Simulation summary

DFT (r2SCAN) gives chlorine incorporated in place of oxygen in the amorphous InGaZnO4 network (charge -1, as a chloride ion, with two electrons trapped near it, with Cl bonded to Zn at 2.35 Å, In at 2.61 Å, Ga at 2.65 Å) (remark: a learned potential made the glass; in a larger cell the conduction band may take its electrons) a highest harmonic wavenumber of the defect's atoms, with the host held of 271 cm-1 and a Bader charge of that Cl of -0.66 e.